DFT results

Formula	Symmetry	Case	Method	Result	experimental value
Cs<sub>2</sub>LiCoCl<sub>6</sub>	Pnnm	-	r²SCAN+rVV10	crystallographic density D<sub>x</sub> 3.55 g/cm³; ΔE vs. competing phases -24 meV atom⁻¹; E<sub>coh</sub> per atom 3.42 eV/atom	-
MgHfH<sub>6</sub>	R3	-	DFT-r2SCAN	crystallographic density D<sub>x</sub> 6.37 g/cm³; ΔE vs. competing phases 93 meV atom⁻¹; E<sub>coh</sub> per atom 2.97 eV/atom	-
CoTiAs<sub>2</sub>O<sub>6</sub>	P-31c	-	r²SCAN+U	crystallographic density D<sub>x</sub> 4.09 g/cm³; ΔE vs. competing phases 20 meV atom⁻¹	-
SrRhH7	C2	-	DFT-r2SCAN	crystallographic density D<sub>x</sub> 3.79 g/cm³; E<sub>coh</sub> per atom 2.96 eV/atom	-
H4LuV	P4/mmm	-	DFT-r2SCAN	crystallographic density D<sub>x</sub> 7.62 g/cm³; ΔE vs. competing phases 57 meV atom⁻¹; E<sub>coh</sub> per atom 3.54 eV/atom; N(E<sub>F</sub>) 0.18 per eV per atom	-
LaInO<sub>3</sub>	R3c	-	DFT-r2SCAN	crystallographic density D<sub>x</sub> 7.01 g/cm³; E<sub>coh</sub> per atom 5.74 eV/atom	-
TmPt<sub>4</sub>In	F-43m	-	DFT-r2SCAN	crystallographic density D<sub>x</sub> 16.39 g/cm³; ΔE vs. competing phases 115 meV atom⁻¹; N(E<sub>F</sub>) 0.59 per eV per atom	-
NiPd<sub>2</sub>Hg	P4/mmm	-	DFT-r2SCAN	crystallographic density D<sub>x</sub> 12.87 g/cm³; E<sub>coh</sub> per atom 3.40 eV/atom; N(E<sub>F</sub>) 0.672 per eV per atom	-
MgSi(OH)6	R3	-	r²SCAN+D3	crystallographic density D<sub>x</sub> 2.65 g/cm³; ΔE vs. competing phases 40 meV atom⁻¹	-
Ge<sub>2</sub>P<sub>2</sub>S<sub>6</sub>	P2<sub>1</sub>/c	-	r²SCAN+D4	crystallographic density D<sub>x</sub> 2.99 g/cm³; ΔE vs. competing phases 27 meV atom⁻¹	-
VIBr	Imma	-	r²SCAN+U	crystallographic density D<sub>x</sub> 4.71 g/cm³; ΔE vs. competing phases 13 meV atom⁻¹	-
RbPt<sub>2</sub>Se<sub>3</sub>	R-3m	-	r²SCAN+rVV10	crystallographic density D<sub>x</sub> 7.52 g/cm³; ΔE vs. competing phases -42 meV atom⁻¹; E<sub>coh</sub> per atom 4.26 eV/atom	-
BaSrAlVO<sub>6</sub>	F-43m	-	DFT-r2SCAN	crystallographic density D<sub>x</sub> 5.79 g/cm³; ΔE vs. competing phases 156 meV atom⁻¹; E<sub>coh</sub> per atom 5.96 eV/atom	-
Sr<sub>2</sub>Pt<sub>13</sub>Au<sub>4</sub>	R-3m	-	DFT-r2SCAN	crystallographic density D<sub>x</sub> 16.60 g/cm³; E<sub>coh</sub> per atom 5.12 eV/atom; N(E<sub>F</sub>) 0.793 per eV per atom	-
LaGdCl6	P-1	-	DFT-r2SCAN	crystallographic density D<sub>x</sub> 4.09 g/cm³; ΔE vs. competing phases 4 meV atom⁻¹; E<sub>coh</sub> per atom 4.66 eV/atom	-
Ta<sub>3</sub>CAs	Cmcm	-	DFT-PBE	crystallographic density D<sub>x</sub> 14.06 g/cm³; ΔE vs. competing phases 91 meV atom⁻¹; E<sub>coh</sub> per atom 7.54 eV/atom; N(E<sub>F</sub>) 0.43 per eV per atom	-
U4ZrN5	I4/m	-	DFT-r2SCAN	crystallographic density D<sub>x</sub> 13.15 g/cm³; E<sub>coh</sub> per atom 6.74 eV/atom; N(E<sub>F</sub>) 0.82 per eV per atom	-
KSbO<sub>2</sub>	C2/c	-	DFT-r2SCAN	crystallographic density D<sub>x</sub> 4.26 g/cm³; ΔE vs. competing phases -38 meV atom⁻¹	-
RbKFe<sub>2</sub>O<sub>4</sub>	F-43m	-	DFT-r2SCAN	crystallographic density D<sub>x</sub> 3.35 g/cm³; ΔE vs. competing phases 110 meV atom⁻¹; E<sub>coh</sub> per atom 4.47 eV/atom	-
CaPm4S4	P3m1	-	r²SCAN+rVV10	crystallographic density D<sub>x</sub> 5.49 g/cm³; ΔE vs. competing phases 46 meV atom⁻¹; N(E<sub>F</sub>) 0.31 per eV per atom	-
CrTiF6	P4/mmm	-	r²SCAN+U	crystallographic density D<sub>x</sub> 3.04 g/cm³; ΔE vs. competing phases 39 meV atom⁻¹; N(E<sub>F</sub>) 0.16 per eV per atom	-
Cs2HfSe3	Cmcm	no spin	DFT-PBE	crystallographic density D<sub>x</sub> 4.89 g/cm³; E<sub>coh</sub> per atom 4.01 eV/atom	-
Ca3Tl	Fm-3m	-	DFT-r2SCAN	crystallographic density D<sub>x</sub> 4.13 g/cm³; ΔE vs. competing phases 150 meV atom⁻¹; E<sub>coh</sub> per atom 2.29 eV/atom; N(E<sub>F</sub>) 0.79 per eV per atom	-
K3U4O12	R-3m	-	r²SCAN+U	crystallographic density D<sub>x</sub> 5.64 g/cm³; ΔE vs. competing phases 751 meV atom⁻¹	-
ScMoC<sub>2</sub>	P6<sub>3</sub>/mmc	non-spin-polarized	DFT-r2SCAN	crystallographic density D<sub>x</sub> 5.93 g/cm³; E<sub>coh</sub> per atom 6.53 eV/atom; N(E<sub>F</sub>) 0.36 per eV per atom	-
Lu<sub>2</sub>CrO<sub>6</sub>	Ccce	-	DFT-r2SCAN	crystallographic density D<sub>x</sub> 7.71 g/cm³; ΔE vs. competing phases 17 meV atom⁻¹; E<sub>coh</sub> per atom 6.19 eV/atom	-
WIr<sub>2</sub>	Pnma	-	DFT-r2SCAN	crystallographic density D<sub>x</sub> 21.50 g/cm³; E<sub>coh</sub> per atom 7.77 eV/atom; N(E<sub>F</sub>) 0.247 per eV per atom	-
Ba<sub>3</sub>GeCl<sub>2</sub>	Immm	non-spin-polarized	HSEsol	crystallographic density D<sub>x</sub> 4.36 g/cm³	-
TlTaS<sub>3</sub>	Pnma	-	r²SCAN+rVV10	crystallographic density D<sub>x</sub> 6.23 g/cm³; ΔE vs. competing phases 47 meV atom⁻¹; E<sub>coh</sub> per atom 4.90 eV/atom	-
Cu<sub>3</sub>Mn<sub>3</sub>Ta<sub>2</sub>O<sub>12</sub>	Cm	-	DFT-r2SCAN	crystallographic density D<sub>x</sub> 7.22 g/cm³; ΔE vs. competing phases 106 meV atom⁻¹; E<sub>coh</sub> per atom 5.53 eV/atom; N(E<sub>F</sub>) 0.17 per eV per atom	-
SnF4	F222	-	DFT-PBE	crystallographic density D<sub>x</sub> 2.82 g/cm³; ΔE vs. competing phases 28 meV atom⁻¹; E<sub>coh</sub> per atom 3.89 eV/atom	SnF4 (I4/mmm): cohesive energy 3.69 eV per atom (heats of formation); SnF4 (tetragonal, I4/mmm): density 4.78 g/cm³ (298 K)
Na<sub>2</sub>CrMn<sub>3</sub>As<sub>3</sub>	C2/c	-	DFT-r2SCAN	crystallographic density D<sub>x</sub> 4.59 g/cm³; E<sub>coh</sub> per atom 3.19 eV/atom	-